{"formula": "In2NbMoS4", "sg": "Pmm2", "xc": "DFT (r2SCAN)", "solar-weighted absorptance of a planar surface [%]": 52, "plasmonic quality factor −ε_1/ε_2 at 633 nm": 0.00, "reflectivity R(λ = 633 nm) [%]": 39, "visible light transmittance of a film 10 nm thick [%]": 34}
{"formula": "SrPt2Ge2", "sg": "I4/mmm", "xc": "DFT (r2SCAN)", "solar-weighted absorptance of a planar surface [%]": 40, "plasmonic quality factor −ε_1/ε_2 at 633 nm": 0.19, "reflectivity R(λ = 633 nm) [%]": 46, "visible light transmittance of a film 10 nm thick [%]": 45}
{"formula": "Ti2CCl2 MXene", "xc": "r2SCAN+rVV10", "solar-weighted absorptance of a planar surface [%]": 56, "plasmonic quality factor −ε_1/ε_2 at 633 nm": 0.00, "reflectivity R(λ = 633 nm) [%]": 35, "reflectance difference between polarizations at 633 nm [points]": 13}
{"formula": "CsAu", "sg": "P63/mmc", "xc": "r2SCAN+rVV10", "solar-weighted absorptance of a planar surface [%]": 63, "plasmonic quality factor −ε_1/ε_2 at 1064 nm": 1.10, "reflectivity R(λ = 1064 nm) [%]": 48, "visible light transmittance of a film 10 nm thick [%]": 75, "reflectance difference between polarizations at 1064 nm [points]": 67}
{"formula": "TlBa2PbO6", "sg": "R-3", "xc": "DFT (r2SCAN)", "solar-weighted absorptance of a planar surface [%]": 71, "visible light transmittance of a film 200 nm thick [%]": 3}
{"formula": "ZrTiN2", "sg": "R-3m", "xc": "DFT (r2SCAN)", "solar-weighted absorptance of a planar surface [%]": 20, "plasmonic quality factor −ε_1/ε_2 at 633 nm": 3.84, "reflectivity R(λ = 633 nm) [%]": 87, "visible light transmittance of a film 10 nm thick [%]": 67, "reflectance difference between polarizations at 633 nm [points]": 2, "ratio of the second-largest to the largest principal plasma energy": 0.97}
{"formula": "ScPtAl", "sg": "Pnma", "xc": "DFT (r2SCAN)", "solar-weighted absorptance of a planar surface [%]": 42, "plasmonic quality factor −ε_1/ε_2 at 633 nm": 0.02, "reflectivity R(λ = 633 nm) [%]": 52, "visible light transmittance of a film 10 nm thick [%]": 27}
{"formula": "Na7CdPb", "sg": "F222", "xc": "DFT (r2SCAN)", "solar-weighted absorptance of a planar surface [%]": 25, "plasmonic quality factor −ε_1/ε_2 at 555 nm": 1.80, "reflectivity R(λ = 555 nm) [%]": 72, "visible light transmittance of a film 10 nm thick [%]": 57, "reflectance difference between polarizations at 555 nm [points]": 35, "ratio of the second-largest to the largest principal plasma energy": 0.64}
{"formula": "NbPd2Pt", "sg": "I4/mmm", "xc": "DFT (r2SCAN)", "solar-weighted absorptance of a planar surface [%]": 43, "plasmonic quality factor −ε_1/ε_2 at 633 nm": 0.00, "reflectivity R(λ = 633 nm) [%]": 55, "visible light transmittance of a film 10 nm thick [%]": 13, "reflectance difference between polarizations at 633 nm [points]": 1, "ratio of the second-largest to the largest principal plasma energy": 1}
{"formula": "gamma-TiAl", "sg": "P4/mmm", "xc": "DFT (r2SCAN)", "solar-weighted absorptance of a planar surface [%]": 43, "plasmonic quality factor −ε_1/ε_2 at 633 nm": 0.00, "reflectivity R(λ = 633 nm) [%]": 51, "visible light transmittance of a film 10 nm thick [%]": 26, "reflectance difference between polarizations at 633 nm [points]": 1, "ratio of the second-largest to the largest principal plasma energy": 1}
{"formula": "NaRh2P2", "sg": "Amm2", "xc": "DFT (r2SCAN)", "solar-weighted absorptance of a planar surface [%]": 59, "plasmonic quality factor −ε_1/ε_2 at 633 nm": 0.00, "reflectivity R(λ = 633 nm) [%]": 32}
{"formula": "Lu2PdZn", "sg": "Fm-3m", "xc": "DFT (r2SCAN)", "solar-weighted absorptance of a planar surface [%]": 35, "plasmonic quality factor −ε_1/ε_2 at 633 nm": 0.82, "reflectivity R(λ = 633 nm) [%]": 57, "visible light transmittance of a film 10 nm thick [%]": 52, "reflectance difference between polarizations at 633 nm [points]": 0, "⟨ε_2^inter⟩ (λ = 800–2500 nm)": 29.7}
{"formula": "BaGe5", "sg": "Imma", "xc": "DFT (r2SCAN)", "solar-weighted absorptance of a planar surface [%]": 41, "plasmonic quality factor −ε_1/ε_2 at 633 nm": 0.00, "reflectivity R(λ = 633 nm) [%]": 57, "visible light transmittance of a film 10 nm thick [%]": 17, "reflectance difference between polarizations at 633 nm [points]": 21, "ratio of the second-largest to the largest principal plasma energy": 0.35}
{"formula": "SrPd2Cd2", "sg": "I4/mmm", "xc": "DFT (r2SCAN)", "solar-weighted absorptance of a planar surface [%]": 33, "plasmonic quality factor −ε_1/ε_2 at 633 nm": 0.80, "reflectivity R(λ = 633 nm) [%]": 65, "visible light transmittance of a film 10 nm thick [%]": 38, "reflectance difference between polarizations at 633 nm [points]": 4, "ratio of the second-largest to the largest principal plasma energy": 1}
{"formula": "YRu2SiC", "sg": "Cmcm", "xc": "DFT (r2SCAN)", "solar-weighted absorptance of a planar surface [%]": 47, "plasmonic quality factor −ε_1/ε_2 at 532 nm": 0.00, "reflectivity R(λ = 532 nm) [%]": 49, "visible light transmittance of a film 10 nm thick [%]": 25, "reflectance difference between polarizations at 532 nm [points]": 8, "ratio of the second-largest to the largest principal plasma energy": 0.87}
{"formula": "CsTaTe3", "sg": "P6_3/mmc", "xc": "r2SCAN+rVV10", "solar-weighted absorptance of a planar surface [%]": 64, "plasmonic quality factor −ε_1/ε_2 at 633 nm": 0.00, "reflectivity R(λ = 633 nm) [%]": 36}
{"formula": "Sc2SnC MAX phase", "xc": "DFT (r2SCAN)", "solar-weighted absorptance of a planar surface [%]": 47, "plasmonic quality factor −ε_1/ε_2 at 633 nm": 0.19, "reflectivity R(λ = 633 nm) [%]": 57, "visible light transmittance of a film 10 nm thick [%]": 33, "reflectance difference between polarizations at 633 nm [points]": 27, "⟨ε_2^inter⟩ (λ = 800–2500 nm)": 11.8}
{"formula": "LiMg2Ga2", "sg": "P4/m", "xc": "DFT (r2SCAN)", "solar-weighted absorptance of a planar surface [%]": 21, "plasmonic quality factor −ε_1/ε_2 at 250 nm": 2.39, "reflectivity R(λ = 250 nm) [%]": 77, "visible light transmittance of a film 10 nm thick [%]": 23, "reflectance difference between polarizations at 250 nm [points]": 2}
{"formula": "NaNi2As2", "sg": "I4/mmm", "xc": "DFT (r2SCAN)", "solar-weighted absorptance of a planar surface [%]": 43, "plasmonic quality factor −ε_1/ε_2 at 633 nm": 0.16, "reflectivity R(λ = 633 nm) [%]": 50, "visible light transmittance of a film 10 nm thick [%]": 37, "reflectance difference between polarizations at 633 nm [points]": 9, "ratio of the second-largest to the largest principal plasma energy": 0.90}
{"formula": "LiPdSb", "sg": "F-43m", "xc": "DFT (r2SCAN)", "solar-weighted absorptance of a planar surface [%]": 19, "plasmonic quality factor −ε_1/ε_2 at 633 nm": 5.42, "reflectivity R(λ = 633 nm) [%]": 91, "visible light transmittance of a film 10 nm thick [%]": 69}
{"formula": "NbS3", "sg": "P21/m", "xc": "DFT (r2SCAN)", "solar-weighted absorptance of a planar surface [%]": 56, "plasmonic quality factor −ε_1/ε_2 at 633 nm": 0.00, "reflectivity R(λ = 633 nm) [%]": 41, "visible light transmittance of a film 10 nm thick [%]": 63}
{"formula": "Nb5N7", "sg": "C2/m", "xc": "DFT (r2SCAN)", "solar-weighted absorptance of a planar surface [%]": 48, "visible light transmittance of a film 200 nm thick [%]": 0.0}
{"formula": "CaZn3Ga2", "sg": "P6/mmm", "xc": "DFT (r2SCAN)", "solar-weighted absorptance of a planar surface [%]": 28, "plasmonic quality factor −ε_1/ε_2 at 633 nm": 0.58, "reflectivity R(λ = 633 nm) [%]": 73, "visible light transmittance of a film 10 nm thick [%]": 15}
{"formula": "BaGe4", "sg": "I4/mmm", "xc": "DFT (r2SCAN)", "solar-weighted absorptance of a planar surface [%]": 35, "plasmonic quality factor −ε_1/ε_2 at 800 nm": 0.76, "reflectivity R(λ = 800 nm) [%]": 66, "visible light transmittance of a film 10 nm thick [%]": 26}
{"formula": "Pd5IrTe4", "sg": "C2", "xc": "r2SCAN+rVV10", "solar-weighted absorptance of a planar surface [%]": 43, "ratio of the second-largest to the largest principal plasma energy": 0.96, "volume-normalized absorption cross-section of a small spherical particle in water, averaged over λ = 400–700 nm [μm² per μm³]": 21.0}
{"formula": "CaAlB4", "sg": "P6/mmm", "xc": "DFT (r2SCAN)", "solar-weighted absorptance of a planar surface [%]": 52, "plasmonic quality factor −ε_1/ε_2 at 800 nm": 0.33, "reflectivity R(λ = 800 nm) [%]": 53, "visible light transmittance of a film 10 nm thick [%]": 54, "reflectance difference between polarizations at 800 nm [points]": 5}
{"formula": "dinickel boride", "sg": "I4/mcm", "xc": "DFT (r2SCAN)", "solar-weighted absorptance of a planar surface [%]": 41, "plasmonic quality factor −ε_1/ε_2 at 633 nm": 0.00, "reflectivity R(λ = 633 nm) [%]": 54, "visible light transmittance of a film 10 nm thick [%]": 20}
{"formula": "Mg3PdAl5", "sg": "P-62m", "xc": "DFT (r2SCAN)", "solar-weighted absorptance of a planar surface [%]": 28, "plasmonic quality factor −ε_1/ε_2 at 532 nm": 0.65, "reflectivity R(λ = 532 nm) [%]": 74, "visible light transmittance of a film 10 nm thick [%]": 9}
{"formula": "BaMg4Si2", "sg": "Cmmm", "xc": "r2SCAN+rVV10", "solar-weighted absorptance of a planar surface [%]": 44, "plasmonic quality factor −ε_1/ε_2 at 1550 nm": 0.12, "reflectivity R(λ = 1550 nm) [%]": 54, "visible light transmittance of a film 10 nm thick [%]": 16, "reflectance difference between polarizations at 1550 nm [points]": 31, "ratio of the second-largest to the largest principal plasma energy": 0.80}
{"formula": "LiCu2Al", "sg": "Fm-3m", "xc": "DFT (r2SCAN)", "solar-weighted absorptance of a planar surface [%]": 20, "plasmonic quality factor −ε_1/ε_2 at 250 nm": 0.66, "reflectivity R(λ = 250 nm) [%]": 48, "visible light transmittance of a film 10 nm thick [%]": 56, "reflectance difference between polarizations at 250 nm [points]": 0, "ratio of the second-largest to the largest principal plasma energy": 1}
{"formula": "platinum digermanide", "sg": "Pnnm", "xc": "DFT (r2SCAN)", "solar-weighted absorptance of a planar surface [%]": 50, "plasmonic quality factor −ε_1/ε_2 at 300 nm": 0.32, "reflectivity R(λ = 300 nm) [%]": 60, "visible light transmittance of a film 10 nm thick [%]": 28, "reflectance difference between polarizations at 300 nm [points]": 14, "ratio of the second-largest to the largest principal plasma energy": 0.75}
{"formula": "BaHg2Tl7", "sg": "P4/mmm", "xc": "r2SCAN+rVV10", "solar-weighted absorptance of a planar surface [%]": 21, "plasmonic quality factor −ε_1/ε_2 at 633 nm": 1.30, "reflectivity R(λ = 633 nm) [%]": 80, "visible light transmittance of a film 10 nm thick [%]": 24, "reflectance difference between polarizations at 633 nm [points]": 1}